Simulation summary

monoclinic InSeO3F in P2_1/m, #11, phosphorus replacing oxygen (2-fold site), substituted fraction x = 1/12; r²SCAN+D3(BJ)-ATM; total spin moment per cell 1 μ_B; highest spin moment of any atom 0.450 μ_B
orthorhombic ScIn2AlN4 in Amm2, #38, zirconium replacing scandium, substituted fraction x = 1/4; r2SCAN; substitutional energy 0.9 eV
monoclinic Cr4CoIr3C2 in Cm, #8; SevenNet-l3i5 (machine-learned potential); ΔH_f -0.2 eV atom⁻¹
monoclinic Ba4PdRh7Cd4 in Cm, #8; PET-OMat-S (machine-learned potential); bulk modulus B 38 GPa
tetragonal Mg2Sc2Au3Zn in P-4m2, #115, lead replacing magnesium, substituted fraction x = 1/8; r2SCAN; unit-cell edge length a 4.703 Å; lattice constant c 6.659 Å; average bond length at the dopant site (8 nearest neighbors) 3.020 Å; ΔV/V (per-atom volumes) 1.420 %
SrO3 in Aea2, (010) surface, 12.9 Å film; sX-LDA; computed E_gap 4.5 eV
In8P3As5 in R3m, neutral As vacancy (site 5 of 5), 48-atom cell; PBEsol (remark: doubtful); total spin moment per cell 0.332 μ_B; highest spin moment of any atom 0.035 μ_B
tetragonal Ti2MoNi in P4/mmm, #123, (110) facet, film thickness 6.6 Å; LDA; WF 4.6 eV
Rb2AgNiF6 in Fm-3m, (110) surface, 8.9 Å film; r2SCAN; net spin moment 0.1 μB per atom
C40 TaSi2 in P6422, (11-20) surface, 5.6 Å film; HSEsol; WF 4.2 eV; vs measured: TaSi2 (P6222): work function = 4.71 eV (298 K)
rhombohedral CsCO3 in R-3c, #167; r2SCAN; computed E_gap 0.0 eV
Ti9In3O2 in P-3m1, neutral In-on-Ti antisite (13-fold site), 28-atom cell, from the pure elements; r2SCAN; E_form 1.2 eV
CrB-type LaGa in Cmcm, (100) surface, 4.5 Å film; HSE06; average DOS within approximately ±0.2 eV of the Fermi level 1.022 states/eV per atom
LiSrZnF6 in P312; HSE06 (remark: doubtful: it includes the strain energy of another functional's geometry); ΔH_f -2.7 eV atom⁻¹
La2Al2Ge in Cmcm, (100) surface, 4.1 Å film; PET-OMat-S (machine-learned potential) (remark: doubtful: the cells may differ in a second way, such as a distortion that only some of them made, so their differences needn't come from the stated change); specific surface energy 0.9 J/m^2
monoclinic Au6Ag5Ge in C2/m, #12, (010) facet, film thickness 8.6 Å; r2SCAN; specific surface energy 1.0 J/m^2
orthorhombic CaNi2O5 in Pmmn, #59; PBEsol+DMFT; max. long-lived d moment (PM state) 1.017 μ_B; largest instantaneous d-shell magnetic moment 1.408 μ_B
cubic Rb2TiF6 in Fm-3m, S substituting for F, 1 in 24; LDA; total spin moment per cell 1 μ_B; highest spin moment of any atom 0.950 μ_B
orthorhombic TiIrSi in Pnma, #62, tungsten replacing titanium, substituted fraction x = 1/8; PBEsol; substitutional energy 1.6 eV
trigonal Ba3MnSn2O9 in P-3m1, #164, bismuth replacing tin, substituted fraction x = 1/4; WC; total spin moment per cell 6.92 μ_B; highest spin moment of any atom 2.852 μ_B
monoclinic Co2NiAgAl4 in C2/m, #12, iridium replacing cobalt, substituted fraction x = 1/8; r2SCAN; unit-cell edge length a 6.050 Å; lattice constant b 12.02 Å; lattice constant c 2.801 Å; average bond length at the dopant site (14 nearest neighbors) 2.717 Å; ΔV/V (per-atom volumes) 1.306 %
monoclinic Zr6CN5 in C2/m, #12, arsenic replacing nitrogen (site 2 of 3), As doping level: 6.67%; revTPSS; average DOS within approximately ±0.4 eV of the Fermi level 0.306 states/eV per atom
rhombohedral NbSn2S6 in R-3, #148, two-dimensional structure, thickness 1 layer; rVV10 (remark: doubtful: the cells may differ in a second way, such as a distortion that only some of them made, so their differences needn't come from the stated change); WF 6.3 eV
La6Bi2AsTe3 in P-1, neutral La vacancy (next to 1 As, 2 Bi and 3 Te), 36-atom cell; r2SCAN; average nearest-neighbor outward relaxation at the defect site 0.006 Å; maximum atomic displacement in the host lattice 0.155 Å